DFT results

amorphous In-Ga mixed oxide with a molar In-to-Ga ratio of 1:5, O atom (neighbours Ga at 1.83 Å (which has 5 O), Ga at 1.96 Å (5 O), In at 2.13 Å (6 O)), melt-quench model no. 7, without defects, 1 eV smearing, energy calibration from the experimental ZnO peak position by r²SCAN with a full core hole (remark: not checked against measurements; a learned potential made the glass) => X-ray absorption cross-section σ at O K-edge peak 1 of 3 1.19 Mb, O K-edge XANES peak height (absolute cross section, 2nd of 3 peaks) 0.72 Mb, σ_peak (O K-edge XAS, peak 3 of 3) 0.41 Mb
amorphous InGaZnO4 (cooled at 270 K/ps), O atom (neighbours Zn at 1.92 Å (which has 4 O), In at 2.08 Å (6 O), In at 2.09 Å (5 O)), defect-free, quenched sample 5, rearranged to a lower form, 1 eV broadening, energy scale calibrated to ZnO's measured peak by LAK with a full core hole on r²SCAN geometries (remark: not checked against measurements; a learned potential made the glass) => X-ray absorption cross-section σ at O K-edge peak 1 of 2 0.93 Mb, O K-edge XANES peak height (absolute cross section, 2nd of 2 peaks) 0.79 Mb
amorphous In-Zn mixed oxide with a molar In-to-Zn ratio of 2:1, O atom (neighbours Zn at 1.96 Å (which has 4 O), Zn at 2.00 Å (5 O), In at 2.14 Å (4 O), In at 2.42 Å (6 O)), melt-quench model no. 7, without defects, 1 eV smearing, energy calibration from the experimental ZnO peak position by LAK with a full core hole on r²SCAN geometries (remark: not checked against measurements; a learned potential made the glass) => X-ray absorption cross-section σ at O K-edge peak 1 of 3 0.92 Mb, O K-edge XANES peak height (absolute cross section, 2nd of 3 peaks) 0.67 Mb, σ_peak (O K-edge XAS, peak 3 of 3) 0.57 Mb
amorphous In-Zn mixed oxide with a molar In-to-Zn ratio of 1:2, O atom (neighbours Zn at 2.01 Å (which has 4 O), Zn at 2.03 Å (4 O), In at 2.21 Å (6 O), In at 2.23 Å (5 O)), melt-quench model no. 2, without defects, 1 eV smearing, energy calibration from the experimental ZnO peak position by r²SCAN with half a core hole (remark: not checked against measurements; a learned potential made the glass) => X-ray absorption cross-section σ at O K-edge peak 1 of 4 1.06 Mb, O K-edge XANES peak height (absolute cross section, 2nd of 4 peaks) 0.77 Mb, σ_peak (O K-edge XAS, peak 3 of 4) 0.56 Mb, peak absorption cross section σ_peak at the oxygen K edge (4th peak out of 4) 0.52 Mb
amorphous 2:3:1 indium-gallium-zinc oxide, O atom (of a hydroxyl; neighbours Ga at 1.88 Å (which has 4 O), Ga at 1.95 Å (5 O); H at 1.011 Å; 1.01 Å from the defect) at interstitial H (charge +1; as a hydroxyl; nearest metals Ga at 2.3 Å, Ga at 2.5 Å, Ga at 2.5 Å, Ga at 2.9 Å and Zn at 3.0 Å), 1 eV smearing, energy calibration from the experimental ZnO peak position by r²SCAN with a full core hole (remark: not checked against measurements; a learned potential made the glass; includes a lasting rearrangement of the glass) => X-ray absorption cross-section σ at O K-edge peak 1 of 4 0.64 Mb, O K-edge XANES peak height (absolute cross section, 2nd of 4 peaks) 1.33 Mb, σ_peak (O K-edge XAS, peak 3 of 4) 1.30 Mb, peak absorption cross section σ_peak at the oxygen K edge (4th peak out of 4) 0.39 Mb
amorphous Ga-Zn mixed oxide with a molar Ga-to-Zn ratio of 5:1, O atom (neighbours Ga at 1.81 Å (which has 4 O), Ga at 1.88 Å (4 O), Ga at 1.88 Å (5 O)), melt-quench model no. 5, without defects, 1 eV smearing, energy calibration from the experimental ZnO peak position by LAK with a full core hole on r²SCAN geometries (remark: not checked against measurements; a learned potential made the glass) => oxygen K-shell absorption cross-section σ at the spectrum's only peak 1.14 Mb
amorphous 2:1:2 indium-gallium-zinc oxide, O atom (neighbours Zn at 1.99 Å (which has 4 O), In at 2.18 Å (4 O), In at 2.24 Å (5 O), In at 2.31 Å (6 O)), melt-quench model no. 6, without defects, 1 eV smearing, energy calibration from the experimental ZnO peak position by LAK with a full core hole on r²SCAN geometries (remark: not checked against measurements; a learned potential made the glass) => X-ray absorption cross-section σ at O K-edge peak 1 of 2 0.97 Mb, O K-edge XANES peak height (absolute cross section, 2nd of 2 peaks) 0.95 Mb
amorphous Ga-Zn mixed oxide with a molar Ga-to-Zn ratio of 2:1, O atom (neighbours Ga at 1.80 Å (which has 4 O), Zn at 1.88 Å (4 O), Ga at 2.02 Å (5 O)), melt-quench model no. 1, without defects, 1 eV smearing, energy calibration from the experimental ZnO peak position by LAK with a full core hole on r²SCAN geometries (remark: not checked against measurements; a learned potential made the glass) => X-ray absorption cross-section σ at O K-edge peak 1 of 3 1.17 Mb, O K-edge XANES peak height (absolute cross section, 2nd of 3 peaks) 0.65 Mb, σ_peak (O K-edge XAS, peak 3 of 3) 0.51 Mb
amorphous 1:1:2 indium-gallium-zinc oxide, O atom (neighbours Zn at 1.87 Å (which has 3 O), Zn at 2.06 Å (4 O), In at 2.23 Å (5 O), In at 2.30 Å (5 O); 3.11 Å from the defect) at an O vacancy (charge +2; the missing O was bonded to 2 In and 2 Zn; nearest metals Zn at 2.3 Å, In at 2.3 Å, In at 2.4 Å, Zn at 2.9 Å and Zn at 3.2 Å), 1 eV smearing, energy calibration from the experimental ZnO peak position by r²SCAN with a full core hole (remark: not checked against measurements; a learned potential made the glass; includes a lasting rearrangement of the glass) => X-ray absorption cross-section σ at O K-edge peak 1 of 4 1.28 Mb, O K-edge XANES peak height (absolute cross section, 2nd of 4 peaks) 0.80 Mb, σ_peak (O K-edge XAS, peak 3 of 4) 0.63 Mb, peak absorption cross section σ_peak at the oxygen K edge (4th peak out of 4) 0.41 Mb
amorphous In-Ga-Zn oxide (In:Ga:Zn = 1:4:1), O atom (of a hydroxyl; neighbours Ga at 1.86 Å (which has 4 O), Zn at 2.02 Å (5 O); H at 0.969 Å; 0.97 Å from the defect) at interstitial H (charge +1; as a hydroxyl; nearest metals Ga at 2.3 Å, Zn at 2.5 Å, Ga at 2.5 Å, Ga at 2.5 Å and Zn at 2.8 Å), 1 eV broadening, energy scale calibrated to ZnO's measured peak by r²SCAN with half a core hole (remark: not checked against measurements; a learned potential made the glass) => X-ray absorption cross-section σ at O K-edge peak 1 of 3 1.44 Mb, O K-edge XANES peak height (absolute cross section, 2nd of 3 peaks) 1.03 Mb, σ_peak (O K-edge XAS, peak 3 of 3) 0.92 Mb
amorphous In-Zn mixed oxide with a molar In-to-Zn ratio of 1:1, O atom (neighbours Zn at 1.89 Å (which has 3 O), Zn at 1.99 Å (4 O), Zn at 2.10 Å (6 O), In at 2.19 Å (6 O); 2.65 Å from the defect) at an O vacancy (charge 0; the missing O was bonded to 1 In and 3 Zn; nearest metals In at 1.9 Å, Zn at 2.0 Å, Zn at 2.3 Å, Zn at 2.4 Å and In at 2.9 Å), 1 eV smearing, energy calibration from the experimental ZnO peak position by r²SCAN with a full core hole (remark: not checked against measurements; a learned potential made the glass; it may ionize in a larger cell) => X-ray absorption cross-section σ at O K-edge peak 1 of 2 1.08 Mb, O K-edge XANES peak height (absolute cross section, 2nd of 2 peaks) 0.74 Mb
amorphous In-Ga mixed oxide with a molar In-to-Ga ratio of 2:1, O atom (neighbours Ga at 1.84 Å (which has 4 O), In at 2.06 Å (5 O), In at 2.10 Å (6 O)), quenched sample #8, defects: none, rearranged to lower energy, broadening: 1 eV, energy calibration: measured ZnO peak by r²SCAN with half a core hole (remark: not checked against measurements; a learned potential made the glass) => X-ray absorption cross-section σ at O K-edge peak 1 of 2 0.68 Mb, O K-edge XANES peak height (absolute cross section, 2nd of 2 peaks) 1.27 Mb
amorphous In-Ga-Zn oxide (In:Ga:Zn = 1:1:4), O atom (neighbours Ga at 1.96 Å (which has 4 O), Zn at 1.97 Å (4 O), Zn at 2.14 Å (4 O), Zn at 2.14 Å (4 O); 1.78 Å from the defect) at an O vacancy (charge +2; the missing O was bonded to 1 Ga and 3 Zn; nearest metals Ga at 1.8 Å, Zn at 2.0 Å, Zn at 2.3 Å, Zn at 2.5 Å and Ga at 2.9 Å), 1 eV broadening, energy scale calibrated to ZnO's measured peak by r²SCAN with a full core hole (remark: not checked against measurements; a learned potential made the glass) => oxygen K-shell absorption cross-section σ at the spectrum's only peak 1.22 Mb
amorphous In-Zn mixed oxide with a molar In-to-Zn ratio of 1:5, O atom (neighbours Zn at 1.88 Å (which has 4 O), Zn at 1.93 Å (4 O), In at 2.07 Å (5 O); 3.32 Å from the defect) at an O vacancy (charge 0; the missing O was bonded to 3 In; nearest metals In at 1.8 Å, In at 1.9 Å, In at 2.3 Å, Zn at 3.1 Å and Zn at 3.2 Å), 1 eV smearing, energy calibration from the experimental ZnO peak position by r²SCAN with half a core hole (remark: not checked against measurements; a learned potential made the glass) => X-ray absorption cross-section σ at O K-edge peak 1 of 5 0.57 Mb, O K-edge XANES peak height (absolute cross section, 2nd of 5 peaks) 0.86 Mb, σ_peak (O K-edge XAS, peak 3 of 5) 0.86 Mb, peak absorption cross section σ_peak at the oxygen K edge (4th peak out of 5) 0.68 Mb, peak absorption cross section σ_peak at the oxygen K edge (5th peak out of 5) 0.53 Mb
amorphous 2:1:3 indium-gallium-zinc oxide, O atom (of a hydroxyl; neighbours Zn at 2.05 Å (which has 4 O), In at 2.20 Å (6 O), In at 2.50 Å (6 O); H at 0.970 Å; 0.97 Å from the defect) at interstitial H (charge +1; as a hydroxyl; nearest metals Zn at 2.4 Å, In at 2.5 Å, Zn at 2.7 Å, In at 2.7 Å and Ga at 3.0 Å), 1 eV smearing, energy calibration from the experimental ZnO peak position by LAK with a full core hole on r²SCAN geometries (remark: not checked against measurements; a learned potential made the glass; includes a lasting rearrangement of the glass) => X-ray absorption cross-section σ at O K-edge peak 1 of 2 1.39 Mb, O K-edge XANES peak height (absolute cross section, 2nd of 2 peaks) 0.74 Mb
amorphous In-Ga-Zn oxide (In:Ga:Zn = 10:1:1), O atom (neighbours In at 2.01 Å (which has 6 O), In at 2.10 Å (6 O), In at 2.11 Å (6 O)), defect-free, quenched sample 7, 1 eV broadening, energy scale calibrated to ZnO's measured peak by LAK with a full core hole on r²SCAN geometries (remark: not checked against measurements; a learned potential made the glass) => X-ray absorption cross-section σ at O K-edge peak 1 of 5 0.80 Mb, O K-edge XANES peak height (absolute cross section, 2nd of 5 peaks) 0.77 Mb, σ_peak (O K-edge XAS, peak 3 of 5) 0.60 Mb, peak absorption cross section σ_peak at the oxygen K edge (4th peak out of 5) 0.46 Mb, peak absorption cross section σ_peak at the oxygen K edge (5th peak out of 5) 0.47 Mb
amorphous In-Ga oxide (In:Ga = 3:1), O atom (of a hydroxyl; neighbours Ga at 2.05 Å (which has 6 O), In at 2.15 Å (6 O); H at 0.973 Å; 0.97 Å from the defect) at interstitial H (charge +1; as a hydroxyl; nearest metals Ga at 2.2 Å, In at 2.6 Å, In at 3.0 Å, Ga at 3.1 Å and In at 3.2 Å), 1 eV broadening, energy scale calibrated to ZnO's measured peak by r²SCAN with half a core hole (remark: not checked against measurements; a learned potential made the glass) => X-ray absorption cross-section σ at O K-edge peak 1 of 5 1.09 Mb, O K-edge XANES peak height (absolute cross section, 2nd of 5 peaks) 1.00 Mb, σ_peak (O K-edge XAS, peak 3 of 5) 0.83 Mb, peak absorption cross section σ_peak at the oxygen K edge (4th peak out of 5) 0.66 Mb, peak absorption cross section σ_peak at the oxygen K edge (5th peak out of 5) 0.58 Mb
amorphous In-Ga mixed oxide with a molar In-to-Ga ratio of 1:2, O atom (neighbours Ga at 1.92 Å (which has 5 O), In at 2.13 Å (6 O), In at 2.14 Å (6 O), In at 2.38 Å (6 O)), melt-quench model no. 3, without defects, 1 eV smearing, energy calibration from the experimental ZnO peak position by r²SCAN with a full core hole (remark: not checked against measurements; a learned potential made the glass) => X-ray absorption cross-section σ at O K-edge peak 1 of 4 1.05 Mb, O K-edge XANES peak height (absolute cross section, 2nd of 4 peaks) 0.69 Mb, σ_peak (O K-edge XAS, peak 3 of 4) 0.88 Mb, peak absorption cross section σ_peak at the oxygen K edge (4th peak out of 4) 0.38 Mb
amorphous 3:2:1 indium-gallium-zinc oxide, O atom (neighbours Ga at 1.86 Å (which has 5 O), Ga at 1.90 Å (5 O), In at 2.27 Å (6 O)), melt-quench model no. 8, without defects, 1 eV smearing, energy calibration from the experimental ZnO peak position by r²SCAN with half a core hole (remark: not checked against measurements; a learned potential made the glass) => X-ray absorption cross-section σ at O K-edge peak 1 of 4 0.80 Mb, O K-edge XANES peak height (absolute cross section, 2nd of 4 peaks) 0.79 Mb, σ_peak (O K-edge XAS, peak 3 of 4) 1.14 Mb, peak absorption cross section σ_peak at the oxygen K edge (4th peak out of 4) 0.57 Mb